Simulation summary

Crystal	System	Functional	Remark	Switching barrier [meV per formula unit]
Hf₀.₅Zr₀.₅O₂:Sc (Pca2₁, 6.25% cation-site substitution, 1.56% of O sites vacant for charge balance)	(001) film, +1% biaxial strain, Hf₁₅Zr₁₅Sc₂O₆₃ SQS cell, homogeneous polarization switching via Pbcm with O crossing the cation planes	HSE06 on r²SCAN+rVV10 geometries	not checked against measurements	183.7